Computed values

crystal & space group & case & functional & remark & result \\
\hline
gallium arsenide & F$\bar{4}$3m, No. 216 & C_As at the Ga core of the 90° Shockley partial dislocation, Burgers vector 1/6⟨112⟩, line along ⟨110⟩, glide plane (111), core structure: glide set, with the double-period reconstruction, one defect per 16.0 Å of line & HSE06 on r2SCAN geometries & the same calculation in r2SCAN missed its lab check in Si; the core shifts or is rebuilt, so it depends on the defects' spacing; includes the potential of a charged line, which depends on the cell & binding energy to the dislocation (positive if they attract, Fermi level at mid-gap, charge +1 at the core and -1 in the bulk) 0.39 eV; binding energy to the dislocation (positive if they attract, charge -1) -0.01 eV \\
ScFeB4 & Pbam & r2SCAN structure, axes c < a < b & HSE06 + Boltzmann transport with a constant mean free path & the same calculation in r2SCAN missed its lab check; a component's sign depends on the scattering that is assumed & ordinary weak-field Hall coefficient at 295 K (negative if electron-like) (field along a) 3.85 ×10⁻¹⁰ m³/C; ordinary weak-field Hall coefficient at 295 K (negative if electron-like) (field along b) -7.15 ×10⁻¹⁰ m³/C; ordinary weak-field Hall coefficient at 295 K (negative if electron-like) (field along c) -31.6 ×10⁻¹⁰ m³/C; ordinary weak-field Hall coefficient at 295 K (negative if electron-like) (averaged over directions) -11.6 ×10⁻¹⁰ m³/C \\
beta-silicon nitride & - & Al at an interstitial site & DD-RSH-CAM & the guest may have taken a host atom's site & distance from the Al atom to its nearest neighbour, N (charge 0) 1.76 Å; distance from the Al atom to its nearest neighbour, N (charge -1) 1.78 Å \\
neutral Br atom interacting with a neutral Os atom in vacuum & - & lowest electronic state found, head-on collision, vs. center-of-mass energy & scalar-relativistic LDA & not checked against measurements; lacks spin-orbit coupling, which matters here & distance of closest approach (at 1 eV) 1.761 Å; distance of closest approach (at 3 eV) 1.706 Å; distance of closest approach (at 10 eV) 1.581 Å; distance of closest approach (at 30 eV) 1.396 Å; distance of closest approach (at 100 eV) 1.154 Å \\